Calculated properties

We ran rev-vdW-DF2 on Ir(100)-adsorbed Ir(CF3C(O)CC(CF3)O)(CO)2 and found that its longest C–F bond in the adsorbed species is 1.35 Å.